Computed values

According to HSE, TiNiAl4 in No. 13 (remark: doubtful: it includes the strain energy of another functional's geometry) has an energy relative to the F222 order of -66.52 meV/atom.